Computed values

## bismuthyl nitrate [No. 39]
r2SCAN+D4 results
energy of formation: -0.8 eV/atom

## tetradymite Bi2Te2S [No. 166]
r²SCAN results
energy of formation: -0.3 eV/atom